PBEsol on HSE06 geometries gives Hf on Al's site next to Ti on Al's site in wurtzite AlN [P63mc] (charge 0, spin 1, about C1 symmetry, nucleus: N with 3 Al at 1.88 to 1.90 Å and 1 Hf at 2.09 Å, 4.8 Å from the atom with the most spin) an isotropic part of the nitrogen-14 hyperfine tensor of 2.82 MHz, a ¹⁴N anisotropic hyperfine constant b (A∥ = a + 2b) of 0.55 MHz, an e²Qq/h (¹⁴N) of -0.75 MHz and a Voronoi spin population of the atom of 0.034 electrons.
HSE06-D3//r²SCAN+rVV10 predicts that XeF2 adsorbed on aminated monoclinic HfO2(001), with 3.8 bridging NH2 and 3.8 bridging OH per nm² (coverage 0.95 per nm², intact) (remark: not checked against measurements; the surface is metastable, as it has a lower form; at best metastable, as a reacted form is lower in r2SCAN+rVV10) has an E_slab+ads − E_slab − E_ads,free of -0.56 eV.
DD-RSH-CAM gives interstitial C in MgZn3Se4 [P-43m] (an ordered alloy) a distance between C and its nearest neighbor Se in the +2 charge state of 1.85 angstrom, a distance between C and its nearest neighbor Se in the +1 charge state of 1.92 angstrom, a distance between C and its nearest neighbor Se in the 0 charge state of 1.82 angstrom, a distance between C and its nearest neighbor Se in the -1 charge state of 1.89 angstrom and a distance between C and its nearest neighbor Zn in the -2 charge state of 1.95 angstrom.
r²SCAN gives an O atom (bonded to 2 Ga at 1.81 to 1.83 Å) (the lower in coupling of 2 such) in amorphous In-Ga oxide (In:Ga = 1:5) (defect-free, quenched sample 6) (remark: such values missed their lab check; a learned potential made the glass; the sign means little, as η is near 1) a C_Q(¹⁷O) of -4.84 MHz and a quadrupolar asymmetry parameter η_Q of 0.94.
ωB97M-V/C-PCM//B3LYP-D4 predicts that the splitting of the silicon–hydrogen bond of SiH(SiH3)2–H (a cluster mimicking silicon) by HF dissolved in water (associative pathway, 4 additional explicit waters, etchant concentration 1 mol/L) (remark: this method missed its lab check; no saddle was found, so a constrained structure stands in for it) has a G_rel of the 1st TS (forming Si–F bond, 25 °C, zero at separated reactants) of 93.5 kJ/mol.
RPBE on rescaled r²SCAN geometries (VASP) predicts that interstitial F at the intrinsic stacking fault on (111) in Au [Fm-3m] (relative to its lowest site in the bulk) (remark: not checked against measurements) has an E_site at d = 0.0 Å from the fault center (next to 6 Au) of 0.011 eV.
HSE06 on r²SCAN+rVV10 geometries gives a perovskite cell of 8 BaTiO3 units with co-substitution of 1 Ba by La and 1 Ti by Ga (one SQS realization, zero-stress geometry, s.g. R3m) (remark: not checked against measurements) a theoretical E_gap of 3.8 eV.
DD-PBE0 on HSE06 geometries gives Ti on Hf's site in HfSiO4 [I41/amd] (charge -2, spin 1, about Cs symmetry, nucleus: O with 1 Si at 1.60 Å, 1 Hf at 2.12 Å and 1 Ti at 2.12 Å, 2.12 Å from the atom with the most spin) a ¹⁷O isotropic hyperfine coupling constant of 5.18 MHz, a ¹⁷O anisotropic HFCC A_aniso (A∥ = A_iso + 2A_aniso) of -0.13 MHz, an oxygen-17 quadrupole coupling constant (QCC) of -2.72 MHz and a Voronoi spin population of the atom of 0.042 electrons.
binary-encounter-Bethe (BEB) theory on G0W0 levels//ωB97X-D3(BJ) predicts that gaseous CoF3 (name: cobalt trifluoride) (remark: not checked against measurements) has a Maxwellian electron-impact ionization rate coefficient at T_e = 2 eV of 1.9e-17 m³/s, a Maxwellian electron-impact ionization rate coefficient at T_e = 3 eV of 3.1e-16 m³/s, a Maxwellian electron-impact ionization rate coefficient at T_e = 5 eV of 3.6e-15 m³/s and a Maxwellian electron-impact ionization rate coefficient at T_e = 10 eV of 2.8e-14 m³/s.
r²SCAN+rVV10 predicts that a ferroelectric Pca2_1 ZrO2(001) film sandwiched between Ti-terminated TiN(111) electrodes under short-circuit conditions (8 cation planes thick, rock-salt TiN strained to fit the film, abrupt single-domain model, polarization counted from cubic fluorite, with 1/2 H added for each outermost cation at its top interface, polarized toward the top interface, planes counted from the interface that the polarization points away from) (remark: not checked against measurements) has an out-of-plane polar off-centering of cations relative to anions in cation plane 2 of 0.25 angstrom, an out-of-plane polar off-centering of cations relative to anions in cation plane 3 of 0.27 angstrom, an out-of-plane polar off-centering of cations relative to anions in cation plane 4 of 0.27 angstrom, an out-of-plane polar off-centering of cations relative to anions in cation plane 5 of 0.27 angstrom, an out-of-plane polar off-centering of cations relative to anions in cation plane 6 of 0.27 angstrom and an out-of-plane polar off-centering of cations relative to anions in cation plane 7 of 0.19 angstrom.
r²SCAN+rVV10 predicts that the etch step *OH + *OH → *O + H2O(g) (H2O forming from OH and a neighbouring OH; once the site has reacted with 2 HF) on bare (1-102)-oriented α-Al2O3 surface (lateral cell size: 1.22 nm²) (remark: not checked against measurements; the initial surface may have a lower form; the product is barely a minimum) has an activation energy of the reverse reaction starting from the adsorbed products of 0.02 eV.
RPBE on r²SCAN geometries gives the point defect Ru_Si in zirconium disilicide [Cmcm] (lowest of the nonequivalent sites, elemental-reference or zero-vacancy-energy bounds for the rich limits, equilibrium with other compounds disregarded) (remark: not checked against measurements) a solution energy of Ru under Zr-rich conditions, relative to bulk Ru of -0.19 eV and a solution energy of Ru under Si-rich conditions, relative to bulk Ru of 0.64 eV.